First-principles data

Crystal  Space group  System  Theory  Remark  Electron affinity (EA) [eV]  expt.
ordered Si0.25Ge0.75  P3m1  (11-20) facet, 6.0 Å thick hydrogen-passivated film  DFT-PBE  -  3.13  -
Bi2Mg2Ca  P-3m1  (0001) facet, 15.2 Å slab  DFT-PBEsol  -  3.20  -
KBiS2  -  (11-20) film, about 10 Å thick, with Na for the outermost K  DFT (LDA)  -  3.98  -
beta-Sn3N4  P63/m  (0001) surface, 5.2 Å film  DFT-r2SCAN  -  5.64  -
AgP2VSe6  C2  2D slab, 2-layer stack  rev-vdW-DF2  doubtful: the cells may differ in a second way, such as a distortion that only some of them made, so their differences needn't come from the stated change  5.02  -
Bi2ZrSr  R-3m  (11-20) facet, 8.6 Å slab  DFT-PBEsol  -  3.67  -
beta-SiC  -  (110) facet, 6.2 Å thick hydrogen-passivated film  DFT-r2SCAN  -  2.48  -
Li2Te  -  (111)-cut slab, about 11 Å thick, with copper in place of the outermost lithium  PW91+U  -  3.75  -
B2NP  R3m  (11-20) facet, 8.6 Å slab  SCAN  -  4.49  -
WMo2SeS5  -  2D slab  DFT-PBE  doubtful  3.84  -
KHS  P2_1/m  (110) facet, 9.5 Å slab  PBE+D3(BJ)  -  1.36  -
ordered BiSbS1.5Te1.5  -  2D slab  DFT-PBE  -  4.78  -
ordered Cd0.5Hg0.5Te  P3m1  (11-20) facet, 4.6 Å slab  DFT-PBE  -  3.26  -
CuLi2O2  Immm  (010) facet, 5.6 Å slab  DFT-PBE  -  3.48  -
stishovite (SiO2)  P42/mnm  (100) surface, 6.4 Å film  DFT-r2SCAN  -  3.55  SiO2 (amorphous): electron affinity = 0.9 eV (300 K, approximate)
Hf6Se10TeS  -  2D slab  DFT-HSE06  -  4.80  -
ordered In0.4Ga0.4Al0.2P  Cm  (010) facet, 7.9 Å slab  B3LYP  -  3.46  -
SiHfO4  P4/nbm  (100) facet, 10.1 Å slab  DFT-PBE  -  3.33  -
Ta2O5  Cmmm  (010) facet, 12.9 Å slab  DFT-r2SCAN  -  4.48  Ta2O5 (phase not stated): electron affinity = 3.3 eV
ordered Sb2Se1.5Te1.5  -  2D slab  PBE0@PBE  -  4.39  -
ordered SnS1.5Se0.5  C2/m  2D slab, 2-layer stack  r2SCAN+D3(BJ)  -  5.12  -
orthorhombic SiP  Cmc2_1  2D slab, 2-layer stack  DFT-HSE06  doubtful: the result may have an error that comes from the set-up or the analysis  3.75  -
Sn3S3TeSe2  -  2D slab  PBE+D3(BJ)  doubtful  5.56  -
ordered Hg0.4Zn0.6S0.8Se0.2  R3m  (11-20) facet, 5.9 Å slab  DFT-HSE06  -  3.85  -